Simulation summary

* LaNi3Zn2, (110)-oriented slab, around 12 Å in thickness, indices relative to the ordered structure's axes, outermost Ni exchanged for Pt: r²SCAN mean density of states in a window of roughly ±0.2 eV centred on E_F 0.575 states/eV per atom
* Ti2NbPd(110) slab (P4/mmm, tetragonal), thickness t = 11.2 Å: r²SCAN surface energy σ 2.1 J/m2
* InAl3As3Sb (P3m1), (11-20) surface, 4.2 Å film: HSE calculated minimum direct band gap 2.567 eV
* In2Se (P-3m1), (10-11) surface, 8.9 Å film: r²SCAN+rVV10 (remark: doubtful: it includes the strain energy of another functional's geometry) surface energy σ 0.5 J/m2
* Pt2Ni3 (R-3m, rhombohedral), cobalt-for-platinum substitution, sublattice concentration 1/14: GGA-PBEsol energy of substitution 0.0 eV
* Ta3CuAu2Zn6 (Cmmm, orthorhombic): SevenNet-0 (machine-learned potential) max. Γ phonon freq. (computed cell) 210.2 cm-1, enthalpy of mixing ΔH_mix from the P4/mmm end members TaCuZn2 and TaAuZn2 -10.91 meV per atom
* In3P2Sb(110) slab (Cmc21, orthorhombic), thickness t = 12.7 Å: vdW-DF3-opt2 (remark: doubtful: it includes the strain energy of another functional's geometry) surface energy σ 0.5 J/m2
* BaCdOPo (P63mc, hexagonal): r²SCAN average electron effective mass 0.13 mₑ
* B2 DyAl(110) slab, thickness t = 5.0 Å: LDA E_vac − E_F 3.1 eV
* PdSe2O5 (C2/c, monoclinic): vdW-DF-C09 calculated largest eigenvalue gap in the neighborhood of the Fermi level 0.805 eV, calculated HOMO-LUMO energy gap ΔE_HL 0.805 eV
* KAgSe(100) slab (P4/nmm, tetragonal), thickness t = 8.9 Å: r²SCAN+D3(BJ)-ATM surface energy σ 0.5 J/m2
* BaCuAs (P-6m2, hexagonal): PET-MAD-S 1.6 (machine-learned potential) bulk modulus B 54 GPa